First-principles data

When Na4CaP14 (space group R-3, no. 148) is calculated with HSE06 hybrid DFT, the calculated electronic band gap is 2.49 eV.
We ran r²SCAN with independent particles and HSE06's gap, where absorption reaches 1 per μm on LaZn2NbN4 (space group P3121, no. 152) (remark: by direct transitions alone, 0.44 eV above the indirect gap) and found that its photon energy at which the absorption coefficient reaches 1 μm⁻¹ is 3.36 eV.
We ran linear response in r²SCAN on Nb6MoB8C3 (space group P-3m1, no. 164) and found that its electron-phonon coupling strength is 0.73.
We ran AMSET without the carriers' screening of phonons (r²SCAN's bands fitted to HSE06's, with spin-orbit coupling) on AgScSe2 (space group P3m1, no. 156) (temperature: 900, bands: hse06, carriers: electrons, doping: 19) and found that its μ_n at 900 K from AMSET is 4 cm²/(V s), its AMSET-calculated n-type mobility at 900 K along the axis with the second-highest mobility is 5 cm²/(V s), its relative contribution of polar optical phonons to electron scattering in the pure crystal at 900 K is 92 %, its electron POP scattering rate at 900 K (undoped crystal) is 380.7 per ps, its electron drift mobility μ computed using AMSET at a carrier density of 10¹⁹ cm⁻³ and 900 K is 4 cm²/(V s) and its n-type electrical conductivity from AMSET at a carrier density of 10¹⁹ cm⁻³ and T = 900 K is 6 S/cm.
When AgIr3O8 (space group C2/m, no. 12) (spin polarization neglected) is calculated with r2SCAN meta-GGA, the volume is 11.0 Å³ per atom.
We ran r2SCAN meta-GGA on MoRuP (space group Pnma, no. 62) and found that its G is 124 GPa and its Young's modulus E is 324 GPa.
When Nd2NiPdO5 (space group P2/m, no. 10) (temperature: 300) is calculated with r2SCAN meta-GGA, the κ_ph ∥ c (300 K, BTE, r2SCAN) is 6.81 W m-1 K-1.
We ran r2SCAN meta-GGA on Li3Ag5Si4P8 (space group P1, no. 1) and found that its ρ_calc is 4.21 g/cm3, its formation energy with respect to competing phases is 7 meV/atom and its cohesive energy is 3.54 eV atom⁻¹.
When CoGeTe (space group P21/c, no. 14) is calculated with Boltzmann transport at a constant relaxation time (r²SCAN's bands fitted to HSE06's, with spin-orbit coupling), the maximum n-type power factor at 600 K (τ = 10 fs) is 66.4 μW/(cm K²), the best-axis power factor S²σ at optimal electron doping at 600 K for a relaxation time of 10 fs is 136.4 μW/(cm K²), the p-type PF_max (600 K, τ = 10 fs) is 43.6 μW/(cm K²), the best-axis power factor S²σ at optimal hole doping at 600 K for a relaxation time of 10 fs is 68.8 μW/(cm K²), the Seebeck coefficient S at 600 K and zero doping is 221 μV K⁻¹ and the electron transport effective mass at 600 K and a carrier density of 10²¹ cm⁻³ is 0.70 m0.
We ran Boltzmann equation in r²SCAN on CsAlTe2 (space group C2/c) (temperature: 300) and found that its average κ_L at 300 K (BTE, r2SCAN) is 0.44 W m-1 K-1, its lattice thermal conductivity along the least conductive direction at 300 K (BTE, r2SCAN) is 0.24 W m-1 K-1, its lattice thermal conductivity anisotropy ratio κ_max/κ_min at 300 K (BTE, r2SCAN) is 2.23, its r2SCAN average phonon linewidth-to-frequency ratio at 300 K is 3.5 % and its proportion of the phonon thermal conductivity due to interband tunnelling at 300 K in r2SCAN is 26 %.
We ran r2SCAN meta-GGA on the (0001) surface plane of beta′-Mg9Si5 and found that its surface energy σ is 0.97 J/m².
When Rb5PdO2Te (space group P4/mmm, no. 123) is calculated with r²SCAN+rVV10, the net spin moment is 0.00 μ_B/atom.
When Cu2MnTi2O8 (space group Pmn21) is calculated with r²SCAN+U, the maximum local magnetic moment is 2.60 Bohr magnetons, the μ_0M_s is 0.08 T and the energy advantage of parallel spin alignment over the best alternative arrangement is -18 meV per magnetic atom.
We ran HSE06 hybrid DFT on RbHfNOF6 (space group P3m1, no. 156) and found that its calculated electronic band gap is 5.21 eV.
When MgZr3Tc8 (space group P3m1, no. 156) (spin-orbit: if heavy) is calculated with r2SCAN meta-GGA, the logarithmic average phonon frequency ω_log in r2SCAN, including any spin-orbit correction is 14.8 meV, the clean-limit λ_L (r2SCAN, SOC-corrected where applicable) is 86 nm, the intrinsic coherence length ξ_0 is 13 nm, the superconducting gap variation across the Fermi surface (r2SCAN, SOC-corrected where applicable) is 26 % and the λ_ep⟨(ħω)²⟩ in r²SCAN, including any correction for spin–orbit coupling is 332 meV².
We ran r²SCAN with the gap of HSE06, with independent particles on half-Heusler ScNiBi (space group F-43m) and found that its optical constant k of the film at 365 nm is 2.31 and its refractive index n of the film at 365 nm is 3.31.